Computed values

We ran transition-state theory on optB88-vdW//r²SCAN+rVV10 (no better than guessing on published processes) on the initial uptake of methoxo(methyl)bis(methylcyclopentadienyl)hafnium after the inhibitor acetic acid (100 Pa; a full layer wherever it stays) on bare W(110) as against amorphous SiO₂ with 4.1 × 10¹⁴ OH/cm² (precursor at 10 Pa) (remark: r2SCAN+rVV10 missed its lab check on sticking probabilities; first steps on ideal surfaces, not a film's selectivity; one patch of a glass that a learned potential made; the reference surface relaxed to a lower form; the slab has a lower form; this approach missed its lab check on selectivity; uptake on SiO2 may be too low; uptake on W(110) is rough) and found that its log10 of the uptake rate ratio of W(110) to SiO₂ at 150 °C is -41.8.